Calculated properties

Formula, Symmetry, Functional, Remark, Result
cubic K₃TaSe₄, I4̄3m, r2SCAN+rVV10, -, energy to give off solid Se 1.83 eV per atom; mass that the first step gives off as Se 32.1 %
chalcopyrite AgGaSe2, I-42d, r2SCAN+D4, -, energy to give off solid Se 0.73 eV per atom
TlSe-type In₀.₅Ga₀.₅Se, -, r2SCAN+rVV10, the crystal is unstable, energy to give off solid Se 0.97 eV per atom